crystal, space group, functional, density [g/cm³], energy above competing phases [meV/atom], cohesive energy [eV/atom]
ordered Ac2Te0.5S2.5, Cc, r²SCAN+rVV10, 6.76, 86, 5.71